First-principles data

Neutral gallium on the boron site in LaNi<sub>3</sub>GaB (#162) (vs. pure elements, 36 atoms/cell) was studied in HSE06 hybrid DFT (remark: doubtful: it includes the strain energy of another functional's geometry), where its ΔE<sub>f</sub> equals 0.98 eV.
Within r2SCAN+D4, a neutral H interstitial in Al5P2Sb3 (Imm2) (30-atom cell, from the pure elements) (remark: doubtful: it includes the strain energy of another functional's geometry) is found to have a ΔE<sub>f</sub> of 1.38 eV.
Within WC, a neutral tellurium monovacancy in Sr<sub>4</sub>SbTe<sub>3</sub> (#221) (vs. pure elements, 32 atoms/cell) is found to have a ΔE<sub>f</sub> of 2.10 eV.
A neutral oxygen monovacancy (site 5 of 7) in PbFe<sub>2</sub>P<sub>4</sub>O<sub>14</sub> (#2) (vs. pure elements, 42 atoms/cell) was studied in r2SCAN meta-GGA (remark: not the ground state), where its ΔE<sub>f</sub> equals 4.38 eV.
Within optB88-vdW, neutral tungsten on the selenium site (next to 2 Ta and 1 W) in TaWSe<sub>4</sub> (#51) (vs. pure elements, 24 atoms/cell) (remark: doubtful: it includes the strain energy of another functional's geometry) is found to have a ΔE<sub>f</sub> of 4.23 eV.
Within r2SCAN meta-GGA, a neutral selenium monovacancy (site 1 of 3) in Y<sub>6</sub>BiSe<sub>5</sub> (#12) (vs. pure elements, 36 atoms/cell) is found to have a ΔE<sub>f</sub> of 4.23 eV.
The neutral cesium self-interstitial in CsLiMgS<sub>2</sub> (#119) (vs. pure elements, 25 atoms/cell) was studied in DFT (PBEsol), where its ΔE<sub>f</sub> equals 3.21 eV.
Within vdW-DF3-opt2, a neutral aluminum monovacancy in Ti<sub>2</sub>Al (#139) (supercell of 27 atoms, under titanium-rich conditions) (remark: doubtful: it includes the strain energy of another functional's geometry) is found to have a ΔE<sub>f</sub> of 1.22 eV.
A neutral tantalum monovacancy (site 2 of 3) in TaMoC<sub>2</sub> (#174) (vs. pure elements, 36 atoms/cell) was studied in SG4, where its ΔE<sub>f</sub> equals 7.84 eV.
Within DFT-LDA, a neutral titanium monovacancy in Zr<sub>3</sub>Ti<sub>3</sub>Ge<sub>2</sub>Si (#157) (vs. pure elements, 27 atoms/cell) (remark: doubtful: it includes the strain energy of another functional's geometry) is found to have a ΔE<sub>f</sub> of 3.36 eV.
Within r2SCAN meta-GGA, a neutral platinum monovacancy in CoPtF<sub>6</sub> (#163) (vs. pure elements, 48 atoms/cell) is found to have a ΔE<sub>f</sub> of 3.12 eV.
A neutral platinum monovacancy (next to 4 Al and 8 Pt) in MgPt<sub>6</sub>Al (#123) (vs. pure elements, 32 atoms/cell) was studied in vdW-DF-cx (remark: doubtful: it includes the strain energy of another functional's geometry), where its ΔE<sub>f</sub> equals 1.71 eV.